Simulation summary

compound  theory  remark  minimum adatom–W distance at the TS of the lowest-barrier hop [Å]  perpendicular height at the transition state for the most favourable hop, referenced to the clean surface's highest atom [Å]  Bader charge at the saddle point of the lowest-barrier hop [e]  absolute value of the Hirshfeld-projected spin moment on the adatom, easiest-hop TS [Bohr magnetons]
one adsorbed Fe atom on an W(100) substrate  r2SCAN+rVV10  the slab's magnetism may be an artefact  2.42  1.50  0.02  3.11